Simulation summary

crystal; symmetry; theory; average Bader volume of Pd [Å³]; average Bader volume of Ag [Å³]; average Bader volume of Ga [Å³]
Pd₂Ag₂Ga₇; C2/m; r²SCAN; 17.9; 18.4; 15.5